First-principles data

CuSn2Sb3 (Cc), compare: mixture
functional: DFT (PBEsol)
volume in PBEsol: 31.17 Å³ per atom
formation energy in PBEsol: 0.069 eV per atom